DFT results

1. cubic MgNi<sub>2</sub> in Fd-3m: DFT (r2SCAN) NN Ni–Ni separation 2.38 Å, closest Mg–Ni contact distance 2.80 Å
2. HgBeTe2 in Pna21: r2SCAN+rVV10 rate of change of the band gap with pressure 26.8 meV/GPa, computed bandgap volume deformation potential α<sub>V</sub> -1.38 eV, computed dE_g^dir/d ln V -1.38 eV, B 51.3 GPa